Simulation summary

According to MS0, K3Tl2Br5 (I4/mmm) has a CBM effective mass of 0.41 m₀.
According to DFT (r2SCAN), ordered In0.875Ga0.125P0.625As0.375 (P3m1) has a CBM effective mass of 0.06 m₀.
At the r2SCAN+rVV10 level, Zn4AtI7 (Cm) (remark: doubtful) shows a CBM effective mass of 0.39 m₀.
According to DFT (LDA), Tl4HClBr2 (P2/m) (remark: doubtful) has a CBM effective mass of 0.21 m₀.